First-principles data

Q: What does PBEsol on HSE06 geometries give for the (Mg_{Ga}–P_{N}) defect complex in wurtzite GaN (#186) (charge 0, spin 1/2, about C3v symmetry, nucleus: Ga with 4 N at 1.91 to 1.96 Å, 3.74 Å from the atom with the most spin, mean of 6 alike) (remark: the isotropic part lacks core polarization)?
A: The isotropic hf interaction constant a of ⁶⁹Ga is -8.95 MHz and the b(⁶⁹Ga) (axial hf term, A∥ = a + 2b) is 0.31 MHz.